r²SCAN+rVV10 run on one W atom on free-standing monolayer 1H-WSe2 with a vacancy of one W and all its six Se neighbours, at the transition state for passing through finished: distance from the sheet's mid-plane = 0.24 Å, Bader charge of W = 0.36 e, Hirshfeld moment of W = 1.64 μB, net spin moment = 0 μB, shortest W-W distance = 2.94 Å, deformation energy of the sheet = 2.09 eV
DFT (r2SCAN) run on amorphous In-Ga oxide (In:Ga = 1:1), O atom (bonded to 2 In and 1 Ga at 1.83 to 2.19 Å), defect-free, quenched sample 4 (remark: such values missed their lab check; a learned potential made the glass) finished: quadrupole coupling C_Q of ¹⁷O = 5.02 MHz, field-gradient asymmetry η = 0.41
scalar-relativistic MP2 run on isolated neutral Co–Ir diatomic system, lowest-energy state found, with respect to the isolated atoms (remark: not checked against measurements) finished: interaction energy (0.35 Å apart) = 7426.5 eV, interaction energy (0.9 Å apart) = 237.1 eV
HSE06 on r²SCAN geometries run on reduced-density amorphous InGaZnO4 (ρ = 4.75 g cm⁻³), O atom (bonded to 2 Ga and 1 Zn; 3.93 Å from the defect) at an O vacancy holding one H (charge -1; as H on metal; the missing O was bonded to 3 In; nearest metals In at 1.6 Å, In at 1.9 Å, In at 2.1 Å, Zn at 3.0 Å and Zn at 3.3 Å) (remark: such values missed their lab check; a learned potential made the glass; it may ionize in a larger cell; metals trap two of the electrons, and in HSE06 such forms are almost never as stable as charge +1) finished: quadrupole coupling C_Q of ¹⁷O = 5.46 MHz
DFT (PBEsol) run on P21/c HfO2 with 6.25% of the cations replaced by Sr, charge-balanced by O vacancies at 3.12% site concentration, Hf30Sr2O62 SQS supercell, one configuration, matched to the polar phase's (001) plane at -2% biaxial strain, own lowest-energy orientation (remark: not checked against measurements) finished: mean static permittivity (at fixed strain) = 18.2, static permittivity normal to the film (at fixed strain, with its long axis along the film's normal and its twofold axis in the film's plane) = 15.8, mean optical permittivity = 4.89, lowest principal static permittivity (at fixed strain) = 15.4, middle principal static permittivity (at fixed strain) = 18.5, highest principal static permittivity (at fixed strain) = 20.6
harmonic transition-state theory on rev-vdW-DF2 run on surface reaction AlH(CH3)2Cl_ads → AlH(CH3)Cl_ads + CH3_ads at the Al-terminated (001) surface of θ-CuAl2 (remark: this method missed its lab check on barriers) finished: log10 of the backward rate constant in s⁻¹ (300 °C, per site at unit coverages) = 7.0
ωB97M-V//ωB97X-D3(BJ) run on gas-phase ligand exchange Rh(acac)(cod) + Zn(C2H5)2 → Rh(C2H5)(cod) + Zn(C2H5)(acac), acac: acetylacetonate, cod: 1,5-cyclooctadiene (remark: not checked against measurements) finished: reaction enthalpy at 298 K = 27.3 kJ/mol, Gibbs energy of reaction at 100 °C and 1 bar = 23.1 kJ/mol, Gibbs energy of reaction at 200 °C and 1 bar = 21.7 kJ/mol, Gibbs energy of reaction at 300 °C and 1 bar = 20.3 kJ/mol, Gibbs energy of reaction at 400 °C and 1 bar = 18.8 kJ/mol
DFT-LDA run on polar o-Hf0.5Zr0.5O2 co-doped with cation-site Nb (6.25%) and anion-site N (3.12%), no applied stress, Hf15Zr15Nb2O62N2 quasirandom supercell (one configuration), homogeneous reversal via polar-spacer layer interchange (remark: not checked against measurements) finished: energy of the reversed state relative to the start, with the dopants left in place = 4.8 meV per formula unit, spontaneous polarization (half the charge switched along c) = 57.9 μC/cm²